Within ωB97X-D3(BJ), the exchange reaction MoO2I2(g) + Si2H6(g) → MoH(O)2I(g) + SiH3SiH2I(g) is found to have a Mo-H bond length in the first product (bond formed by the reaction) of 1.70 Å, a Mayer's bond order for the new molybdenum-hydrogen bond in the first-listed product of 0.93, a Hirshfeld charge q(Mo) in the first product of 0.79 e, an interatomic distance R(Si-I) of the newly created bond in the second product of 2.43 Å, a Si–I Mayer bond order in the second product (new bond) of 1.12 and a Hirshfeld partial charge on Si at the reaction center of the second product of 0.19 e.

Within ωB97X-D3(BJ), gaseous MoH2Cl (name: chlorodihydridomolybdenum) is found to have a molybdenum–hydrogen distance (centre to ligand) of 1.692 Å, a distance between Mo and Cl of 2.246 Å, a Cl-Mo-H bond angle (min.) of 111 °, a largest Cl–Mo–H bond angle of 112 ° and an angle subtended at Mo by two H atoms of 107 °.

the transition state of the gas-phase silylation MoH2Cp2 + SiH4 → MoH(SiH3)Cp2 + H2 (singlet path) was studied in ωB97X-D3(BJ), where its breaking Mo–H bond length equals 1.80 Å, its order of the breaking molybdenum-hydrogen bond from Mayer analysis equals 0.43, its breaking H–Si bond length equals 1.73 Å, its order of the breaking hydrogen-silicon bond from Mayer analysis equals 0.55, its d(Mo–Si) of the forming bond equals 2.66 Å and its Mayer bond order of the forming Mo-Si bond equals 0.62.

gaseous MoH(CO)2⁻ (triplet, anion of: dicarbonylhydridomolybdenum) was studied in ωB97X-D3(BJ) (remark: a ground state's spin is unsure), where its distance between Mo and H equals 1.915 Å, its molybdenum–carbon distance (centre to ligand) equals 1.913 Å, its angle subtended at Mo by two C atoms equals 70 ° and its θ(C–Mo–H) equals 145 °.

Within ωB97X-D3(BJ), the transition state of the gas-phase silylation MoHCp(CO)3 + SiH4 → Mo(SiH3)Cp(CO)3 + H2 (on the singlet surface) is found to have a breaking Mo–H bond length of 1.73 Å, an order of the breaking molybdenum-hydrogen bond from Mayer analysis of 0.59, a breaking H–Si bond length of 1.93 Å, an order of the breaking hydrogen-silicon bond from Mayer analysis of 0.24, a d(Mo–Si) of the forming bond of 2.56 Å and a Mayer bond order of the forming Mo-Si bond of 0.76.

the gas-phase ligand exchange MoH2Cp2 + SiH2Cl2 → MoHCp2Cl + SiH3Cl was studied in ωB97X-D3(BJ), where its length of the reacting Mo–H bond in the first reactant equals 1.67 Å, its Mo-H Mayer BO (reacting bond, reactant 1) equals 0.84, its Hirshfeld partial charge on the Mo atom of the first reactant equals 0.35 e, its length of the reacting Si–Cl bond in the second reactant equals 2.04 Å, its Si–Cl Mayer bond order in the second reactant (reacting bond) equals 1.18 and its Hirshfeld charge of the silicon atom in the second reactant equals 0.35 e.

Within ωB97X-D3(BJ), the gas-phase insertion MoH2Cp2 + SiH2 → MoH(SiH3)Cp2 is found to have a product Mo-H distance for the bond that was broken of 3.40 Å, a Mayer bond order of the broken Mo-H bond in the product of 0.02, a Mo–Si internuclear separation for the product's new bond of 2.49 Å, a Mo–Si Mayer bond order in the product (new bond) of 0.89, a Si–H internuclear separation for the product's new bond of 1.50 Å and a Si–H Mayer bond order in the product (new bond) of 0.93.

gaseous MoHCl3 (name: trichlorohydridomolybdenum) was studied in ωB97X-D3(BJ), where its distance between Mo and H equals 1.646 Å, its molybdenum–chlorine distance (centre to ligand) equals 2.222 Å, its θ_min(Cl–Mo–Cl) equals 117 °, its largest Cl–Mo–Cl bond angle equals 118 ° and its θ(Cl–Mo–H) equals 99 °.